First-principles data

With HSE06 on r²SCAN geometries, we obtain for a Ga atom (neighbours O at 1.82, 1.84 and 1.86 Å; nearest metal Zn at 3.13 Å; 1.84 Å from the defect) with the most spin in its sphere at an O vacancy (charge +1; the missing O was bonded to 1 Ga and 2 Zn; nearest metals Ga at 1.8 Å, Zn at 2.0 Å, Zn at 2.2 Å, Zn at 3.0 Å and Ga at 3.6 Å) in amorphous InGaZnO4 of low density (5.24 g/cm³) (remark: a learned potential made the glass; this form is never the stable one in HSE06) a net s spin on the atom (in its PAW sphere) of 0.072 electrons, a net p spin on the atom (in its PAW sphere) of 0.083 electrons and a net d spin on the atom (in its PAW sphere) of 0.013 electrons.